First-principles data

Calculations on an individual Pb atom on the (110) surface of Mo with r2SCAN+rVV10 yield a d(ad–Mo), shortest, most stable site of 2.85 angstrom, a zad − z_top(clean) at the lowest-energy site of 2.33 angstrom, a QTAIM (Bader) charge at the minimum-energy site of -0.05 e and an adatom local spin magnetic moment, magnitude, by Hirshfeld analysis at the energetically most favorable site of 0.00 Bohr magnetons.